First-principles data

[r2SCAN meta-GGA] Au₂SiBi (R3̄m, No. 166): unscreened Drude plasma energy = 8.21 eV, smallest principal Drude plasma energy ħω_p = 7.77 eV, energy of the lowest plasmon mode = 10.04 eV, −Re(ε)/Im(ε) at a wavelength of 633 nm = 0.92, opaque-surface solar absorptance α_sol = 21 %, daylight transmission at 10 nm thickness = 14 %
[r2SCAN meta-GGA] Ba2NiPtN (P4/mmm): unscreened Drude plasma energy = 3.05 eV, smallest principal Drude plasma energy ħω_p = 1.91 eV, energy of the lowest plasmon mode = 9.09 eV, opaque-surface solar absorptance α_sol = 57 %, daylight transmission at 10 nm thickness = 41 %, hyperbolic window width = 0.00 eV
[r2SCAN meta-GGA] LiEu₂ (I4/mmm, No. 139): unscreened Drude plasma energy = 1.94 eV, smallest principal Drude plasma energy ħω_p = 0.90 eV, energy of the lowest plasmon mode = 5.50 eV, −Re(ε)/Im(ε) at a wavelength of 633 nm = 0.36, opaque-surface solar absorptance α_sol = 45 %, daylight transmission at 10 nm thickness = 38 %
[r2SCAN meta-GGA] Ca2NiIn2 (C2/m): unscreened Drude plasma energy = 3.72 eV, smallest principal Drude plasma energy ħω_p = 2.45 eV, energy of the lowest plasmon mode = 11.37 eV, −Re(ε)/Im(ε) at a wavelength of 633 nm = 0.52, opaque-surface solar absorptance α_sol = 37 %, daylight transmission at 10 nm thickness = 32 %
[r2SCAN meta-GGA] HfPdAu (Cmmm, No. 65): unscreened Drude plasma energy = 4.00 eV, smallest principal Drude plasma energy ħω_p = 3.44 eV, energy of the lowest plasmon mode = 11.42 eV, opaque-surface solar absorptance α_sol = 55 %, daylight transmission at 10 nm thickness = 32 %, hyperbolic window width = 0.00 eV
[r2SCAN meta-GGA] Li5Ni3N3 (P-62m): unscreened Drude plasma energy = 5.11 eV, smallest principal Drude plasma energy ħω_p = 1.23 eV, energy of the lowest plasmon mode = 4.40 eV, width of the transparency window above the plasmon = 0.36 eV, −Re(ε)/Im(ε) at a wavelength of 633 nm = 0.23, opaque-surface solar absorptance α_sol = 54 %
[r2SCAN meta-GGA] Fe₃Al (I4/mmm, No. 139): unscreened Drude plasma energy = 6.23 eV, smallest principal Drude plasma energy ħω_p = 6.17 eV, energy of the lowest plasmon mode = 18.51 eV, −Re(ε)/Im(ε) at a wavelength of 633 nm = 0.07, opaque-surface solar absorptance α_sol = 38 %, daylight transmission at 10 nm thickness = 25 %
[r2SCAN meta-GGA] LaCo13 (Fm-3c): unscreened Drude plasma energy = 3.32 eV, −Re(ε)/Im(ε) at a wavelength of 633 nm = 0.19, opaque-surface solar absorptance α_sol = 35 %, daylight transmission at 10 nm thickness = 20 %, interband ε_2 averaged over 800–2500 nm = 51